Task: estimate the r2SCAN+rVV10 result for NO adsorbed on the hydroxylated monoclinic HfO2 (-111) surface (2.3 terminal OH/nm² and 2.3 bridging OH/nm²) (coverage 0.76 per nm², intact).
Answer: shortest bond from adsorbate N to surface Hf 2.50 Å and largest change in N-O bond length on adsorption -0.004 Å